crystal & symmetry & method & remark & bulk modulus B_0 [GPa] \\
\hline
Au6Zn8Ga & R-3 & PET-OMAD-S (machine-learned potential) & - & 109 \\
GaPdMg & Pnma & MACE-MPA-0 (machine-learned potential) & doubtful: it relaxed to a cell whose proportions differ from the given one's by over 8% & 74 \\
BiSr2SbO6 & R3 & MACE-MPA-0+D3(BJ) (machine-learned potential) & - & 97 \\
AlZn2Ti5 & I4/mmm & DFT (PBEsol) & - & 120 \\
GaZn2LaGe & Imm2 & DFT (PBEsol) & - & 81 \\
Ni6Pd2N & Fm-3m & DFT (PBEsol) & - & 224 \\
MgY2CoO6 & R-3 & DFT (PBEsol) & - & 155 \\
AlY3La4O12 & P-1 & MACE-MPA-0 (machine-learned potential) & - & 137 \\